According to PET-OMAD-S (machine-learned potential), the (111) surface of L12 NiAu3 in Pm-3m (6.8 Å film) has a γ_surf of 1.18 J/m2.
According to MACE-MPA-0+D3(BJ) (machine-learned potential), a (001)-oriented surface of AlN in Fm3̄m, No. 225 (10.1 Å film) has a γ_surf of 1.93 J/m2.
According to DFT-r2SCAN, a (100)-oriented surface of HfNiSi₂ in Pmn2₁, No. 31 (7.7 Å film) (remark: doubtful: it includes the strain energy of another functional's geometry) has a γ_surf of 1.43 J/m2.
At the DFT (LDA) level, a (100)-oriented surface of WMnAs in P4/nmm, No. 129 (9.4 Å film) (remark: doubtful: it includes the strain energy of another functional's geometry) shows a γ_surf of 2.28 J/m2.
According to DFT-PBE, a (112̄0)-oriented surface of ordered Cd₀.₅Hg₀.₅Te in P3m1, No. 156 (4.6 Å film) (remark: doubtful: it includes the strain energy of another functional's geometry) has a γ_surf of 0.17 J/m2.
At the PET-OMat-S+D3(BJ) (machine-learned potential) level, a (110)-oriented surface of K₄PtNiH₄ in P4/mmm, No. 123 (5.7 Å film) shows a γ_surf of 0.34 J/m2.
At the DFT-PBE level, a (010)-oriented surface of NiCuAl in Cm, No. 8 (8.2 Å film) shows a γ_surf of 1.67 J/m2.
According to PET-MAD-S 1.6 (machine-learned potential), a (112̄0)-oriented surface of TaW₂MoN₄ in P3m1, No. 156 (5.7 Å film) has a γ_surf of 2.40 J/m2.
At the DFT-r2SCAN level, a (100)-oriented surface of V₂RhCoGe₂ in Pmn2₁, No. 31 (3.7 Å film) shows a γ_surf of 1.95 J/m2.
According to DFT-PBEsol, a (112̄0)-oriented surface of AgGaSeTe in P3m1, No. 156 (3.8 Å film) (remark: doubtful: the cells may differ in a second way, such as a distortion that only some of them made, so their differences needn't come from the stated change) has a γ_surf of -0.06 J/m2.
At the MACE-MPA-0 (machine-learned potential) level, a (111)-oriented surface of L12 MnPt₃ in Pm3̄m, No. 221 (9.1 Å film) shows a γ_surf of 1.67 J/m2.
According to DFT-PBE, the (10-10) surface of δ-Al3Ni2 in P-3m1 (3.5 Å film) has a γ_surf of 2.11 J/m2.
At the DFT (LDA) level, a (110)-oriented surface of MgIn in P4/mmm, No. 123 (4.6 Å film) (remark: doubtful: it includes the strain energy of another functional's geometry) shows a γ_surf of 0.71 J/m2.
According to revPBE, a (110)-oriented surface of TiNbRu₂ in P4/mmm, No. 123 (8.6 Å film) (remark: doubtful: it includes the strain energy of another functional's geometry) has a γ_surf of 2.02 J/m2.
At the DFT-PBE level, the (100) surface of BaZnPF in P4/nmm (8.3 Å film) shows a γ_surf of 0.55 J/m2.
According to DFT-PBEsol, a (001)-oriented surface of CoSbS in P2₁3, No. 198 (5.8 Å film) has a γ_surf of 0.93 J/m2.